Calculated properties

Ca3MoO5 (P-1) was studied in DFT-r2SCAN, where its mass density equals 4.16 g/cc, its energy relative to competing phases equals 80 meV atom⁻¹ and its cohesive energy equals 5.72 eV atom⁻¹.